Ta2PdS6 (C2/m, monoclinic), substitutional In on the Pd site (In_{Pd}), site fraction 1/5; r2SCAN+rVV10; substitution energy: 0.53 eV
TaPt12Al3 (P4/mmm, tetragonal); TM; density of states within about 0.4 eV of the Fermi level: 0.446 states/eV per atom